rev-vdW-DF2 run on single Pt atom on free-standing monolayer 1H-TaS2 with a single Ta vacancy (remark: not checked against measurements; leaving the opening costs more) finished: barrier to pass through the sheet from its deepest site = 0.32 eV
rev-vdW-DF2 on r²SCAN+rVV10 geometries run on single Sn atom on free-standing monolayer 1H-MoTe2 with a single Mo vacancy (remark: not checked against measurements; leaving the opening costs more) finished: barrier to pass through the sheet from its deepest site = 1.82 eV
rev-vdW-DF2 on r²SCAN+rVV10 geometries run on one Re atom on free-standing monolayer GaS with one S vacancy in the upper face (remark: not checked against measurements; the top is a crossing of two electronic states; the highest hop lies on one face, not in the crossing; leaving the opening costs more) finished: barrier to pass through the sheet from its deepest site = 5.87 eV
RPBE on r²SCAN+rVV10 geometries run on one Nb atom on free-standing monolayer 1T-TiS2 with one S vacancy in the upper face (remark: not checked against measurements; assumes that the spin changes freely; a lower state that displaces an atom of the sheet isn't counted; a site away from the opening is lower) finished: barrier to pass through the sheet from its deepest site = 1.53 eV